First-principles data

Q: What does HSE06+D3(BJ) give for a Se vacancy with added 2 H near the interface of amorphous HfO2 on monolayer WSe2 (1.6 Å into the monolayer WSe2 from interface 1) (remark: one site in one model)?
A: The net spin moment (charge state +2) is 0.00 μB.

Q: What does rev-vdW-DF2 give for Ru(10-11) with adsorbed N₂H₄ (remark: this method missed its lab check)?
A: The adsorption energy (negative if bound) is -1.83 eV and the formation energy (against NH3(g) and H2(g)) is 0.06 eV.

Q: What does r2SCAN meta-GGA give for N on O's site in amorphous In-Ga-Zn oxide (In:Ga:Zn = 4:1:1) (at an O site originally bonded to Ga at 1.85 Å, Ga at 1.87 Å, In at 2.13 Å) (remark: a learned potential made the glass; not checked against measurements, and a related check on crystals missed; one site in one model)?
A: The reaction energy of filling the O vacancy (negative if favourable) (from ½N2, charge 0 when empty and -1 when filled, Fermi level at the conduction band minimum) is 0.49 eV and the reaction energy of filling the O vacancy (negative if favourable) (from ½N2, charge +2 when empty and -1 when filled, Fermi level at the conduction band minimum) is 1.57 eV.

Task: estimate the PBEsol on HSE06 geometries result for the V$_\text{N}$-O$_\text{N}$ complex in w-AlN (charge +1, spin 1/2, about Cs symmetry, nucleus: Al with 3 N at 1.87 to 1.90 Å, 3.1 Å from the atom with the most spin, mean of 2 alike) (remark: the isotropic part lacks core polarization).
Answer: isotropic ²⁷Al hyperfine coupling a 140 MHz and axial ²⁷Al hyperfine coupling b (A∥ = a + 2b) 11.4 MHz

Task: estimate the PBEsol on rescaled r²SCAN geometries result for ZrN (Fm-3m) (remark: not checked against measurements).
Answer: bulk ballistic conductance per area at 300 K (along [111]) 1.18 ×10¹⁵ S/m²

Task: estimate the optB88-vdW//r²SCAN+rVV10 result for the reaction N-H* + MoCl5 → N-MoCl4* + HCl at a full inhibitor layer of butylamine (bound by BuNH2 → C4H11N*; 1.7 per nm²), less one molecule per cell, on a-Si$_{3}$N$_{4}$ slab terminated by NH$_{2}$ (4.3 nm⁻²) and NH (4.3 nm⁻²) (1.16 nm² of surface per supercell) (remark: not checked against measurements; an unconfirmed saddle; its edge-sharing tetrahedra may be unusually reactive; one patch of a glass that a learned potential made; the slab has a lower form).
Answer: transition-state energy (relative to the separated reactants) -1.59 eV, activation barrier (from the adsorbed state) 0.40 eV and shift of the transition-state energy by the inhibitor (inhibited less uninhibited surface, each at its best site) -0.57 eV

Task: estimate the r²SCAN-D4//ωB97X-D3(BJ) result for gaseous IrF (name: iridium monofluoride) (remark: not checked against measurements; includes a large, rough spin-orbit shift).
Answer: vertical ionization energy 9.54 eV, adiabatic ionization energy 9.49 eV, vertical electron affinity 1.62 eV, adiabatic electron affinity 1.78 eV and anion vertical detachment energy 2.12 eV

Q: What does DFT-LDA give for monoclinic HfO$_{2}$ of space group P21/c doped with Al (12.5% of cation sites) and Ti (6.25% of cation sites), compensated by vacancies on 3.12% of O sites (σ = 0, single SQS configuration, Hf$_{26}$Al$_{4}$Ti$_{2}$O$_{62}$)?
A: The mean static permittivity (at fixed strain) is 17.4, the lowest principal static permittivity (at fixed strain) is 15.1, the middle principal static permittivity (at fixed strain) is 17.8 and the highest principal static permittivity (at fixed strain) is 19.4.

Q: What does B2GP-PLYP-D3(BJ)//ωB97X-D3(BJ) give for gaseous IrH2⁻ (singlet, anion of: iridium dihydride) (remark: a ground state's spin is unsure)?
A: The electronic energy of the triplet relative to the singlet is 0.38 eV.

Task: estimate the scalar-relativistic r²SCAN result for an isolated neutral Y–Rh atom pair (positive sign corresponds to δ+ on Rh, lowest electronic state obtained).
Answer: dipole moment (0.3 Å apart) 1.51 D, dipole moment (0.35 Å apart) 4.62 D, dipole moment (0.4 Å apart) -1.26 D, dipole moment (0.45 Å apart) 1.76 D, dipole moment (0.5 Å apart) -1.36 D and dipole moment (0.6 Å apart) -3.63 D

Q: What does DD-RSH-CAM give for P on Ga's site in zinc-blende GaSb (F-43m)?
A: The lowest stable charge is 0.00 e.

Task: estimate the r²SCAN-D4//ωB97X-D3(BJ) result for the reactant complex of the gas-phase reaction HfCp2Cl2 + Si(O)(OSiH3)2 → Hf(OSiCl(OSiH3)2)Cp2Cl (singlet; second reactant: a molecular model of a silanone, which is an Si=O; surface modeled: silica) (remark: not checked against measurements).
Answer: enthalpy at 298 K relative to the separated reactants -75.6 kJ/mol